Calculated properties

[transition-state theory on PBE0-D3(BJ)] gas-phase reaction InMe2(iPr) → InHMe2 + propene (remark: not checked against measurements): log10 of the high-pressure rate constant in s⁻¹ (200 °C) = -4.1, log10 of the high-pressure rate constant in s⁻¹ (300 °C) = -1.2, log10 of the high-pressure rate constant in s⁻¹ (400 °C) = 0.8
[transition-state theory on CCSD(T)//PBE0-D3(BJ)] gas-phase reaction Hf(NMe2)3(StBu) → Hf(NMe2)3(SH) + Me2C=CH2 (remark: not checked against measurements): log10 of the high-pressure rate constant in s⁻¹ (200 °C) = -11.3, log10 of the high-pressure rate constant in s⁻¹ (300 °C) = -6.8, log10 of the high-pressure rate constant in s⁻¹ (400 °C) = -3.6
[transition-state theory on PBE0-D3(BJ)] the gas-phase reaction GaH2Br → GaH + HBr (remark: not checked against measurements; the saddle lies below the separated products): log10 of the high-pressure rate constant in s⁻¹ (200 °C) = -8.2, log10 of the high-pressure rate constant in s⁻¹ (300 °C) = -4.3, log10 of the high-pressure rate constant in s⁻¹ (400 °C) = -1.6
[transition-state theory on ωB97M(2)//PBE0-D3(BJ)] gas-phase reaction BCl2(NEtMe) → BHCl2 + MeN=CHMe (remark: not checked against measurements): log10 of the high-pressure rate constant in s⁻¹ (200 °C) = -14.6, log10 of the high-pressure rate constant in s⁻¹ (300 °C) = -9.8, log10 of the high-pressure rate constant in s⁻¹ (400 °C) = -6.3
[transition-state theory on ωB97M-V//PBE0-D3(BJ)] the gas-phase reaction BH2(OEt) → BH2(OH) + C2H4 (remark: not checked against measurements): log10 of the high-pressure rate constant in s⁻¹ (200 °C) = -15.9, log10 of the high-pressure rate constant in s⁻¹ (300 °C) = -10.7, log10 of the high-pressure rate constant in s⁻¹ (400 °C) = -7.0
[transition-state theory on ωB97M(2)//PBE0-D3(BJ)] gas-phase reaction Y(OtBu)3 → Y(OH)(OtBu)2 + Me2C=CH2 (remark: not checked against measurements): log10 of the high-pressure rate constant in s⁻¹ (200 °C) = -17.8, log10 of the high-pressure rate constant in s⁻¹ (300 °C) = -12.4, log10 of the high-pressure rate constant in s⁻¹ (400 °C) = -8.6
[transition-state theory on CCSD(T)//PBE0-D3(BJ)] gas-phase reaction Zr(NMe2)(OMe)3 → ZrH(OMe)3 + MeN=CH2 (remark: not checked against measurements; the saddle lies below the separated products): log10 of the high-pressure rate constant in s⁻¹ (200 °C) = -6.5, log10 of the high-pressure rate constant in s⁻¹ (300 °C) = -3.1, log10 of the high-pressure rate constant in s⁻¹ (400 °C) = -0.7
[transition-state theory on ωB97M-V//PBE0-D3(BJ)] gas-phase reaction InH2Br → InH + HBr (remark: not checked against measurements): log10 of the high-pressure rate constant in s⁻¹ (200 °C) = -7.5, log10 of the high-pressure rate constant in s⁻¹ (300 °C) = -3.8, log10 of the high-pressure rate constant in s⁻¹ (400 °C) = -1.2
[transition-state theory on ωB97M-V//PBE0-D3(BJ)] gas-phase reaction AsH2(OEt) → AsH3 + MeCHO (remark: not checked against measurements): log10 of the high-pressure rate constant in s⁻¹ (200 °C) = -18.1, log10 of the high-pressure rate constant in s⁻¹ (300 °C) = -12.6, log10 of the high-pressure rate constant in s⁻¹ (400 °C) = -8.7
[transition-state theory on ωB97M(2)//PBE0-D3(BJ)] gas-phase reaction B(NiPr2)3 → B(NHiPr)(NiPr2)2 + propene (remark: not checked against measurements): log10 of the high-pressure rate constant in s⁻¹ (200 °C) = -18.3, log10 of the high-pressure rate constant in s⁻¹ (300 °C) = -12.6, log10 of the high-pressure rate constant in s⁻¹ (400 °C) = -8.6
[transition-state theory on ωB97M(2)//PBE0-D3(BJ)] gas-phase reaction BH2Me → BH + CH4 (remark: not checked against measurements): log10 of the high-pressure rate constant in s⁻¹ (200 °C) = -31.3, log10 of the high-pressure rate constant in s⁻¹ (300 °C) = -23.5, log10 of the high-pressure rate constant in s⁻¹ (400 °C) = -18.0
[transition-state theory on ωB97M(2)//PBE0-D3(BJ)] the gas-phase reaction SiH3(NEtMe) → SiH4 + MeN=CHMe (remark: not checked against measurements): log10 of the high-pressure rate constant in s⁻¹ (200 °C) = -21.0, log10 of the high-pressure rate constant in s⁻¹ (300 °C) = -15.0, log10 of the high-pressure rate constant in s⁻¹ (400 °C) = -10.7
[transition-state theory on CCSD(T)//PBE0-D3(BJ)] gas-phase reaction SnH3Me → SnH2 + CH4 (remark: not checked against measurements): log10 of the high-pressure rate constant in s⁻¹ (200 °C) = -11.1, log10 of the high-pressure rate constant in s⁻¹ (300 °C) = -6.8, log10 of the high-pressure rate constant in s⁻¹ (400 °C) = -3.7
[transition-state theory on ωB97M(2)//ωB97M-V] the gas-phase reaction Zr(OMe)3(OiPr) → ZrH(OMe)3 + Me2CO (remark: not checked against measurements; the saddle lies below the separated products): log10 of the high-pressure rate constant in s⁻¹ (200 °C) = -8.1, log10 of the high-pressure rate constant in s⁻¹ (300 °C) = -4.4, log10 of the high-pressure rate constant in s⁻¹ (400 °C) = -1.8
[transition-state theory on r²SCAN-D4//PBE0-D3(BJ)] gas-phase reaction ZnMe(NHiPr) → ZnHMe + HN=CMe2 (remark: not checked against measurements): log10 of the high-pressure rate constant in s⁻¹ (200 °C) = -3.5, log10 of the high-pressure rate constant in s⁻¹ (300 °C) = -0.7, log10 of the high-pressure rate constant in s⁻¹ (400 °C) = 1.3
[transition-state theory on r²SCAN-D4//PBE0-D3(BJ)] gas-phase reaction Ti(OMe)3(OiPr) → TiH(OMe)3 + Me2CO (remark: not checked against measurements; the saddle lies below the separated products): log10 of the high-pressure rate constant in s⁻¹ (200 °C) = -8.1, log10 of the high-pressure rate constant in s⁻¹ (300 °C) = -4.3, log10 of the high-pressure rate constant in s⁻¹ (400 °C) = -1.7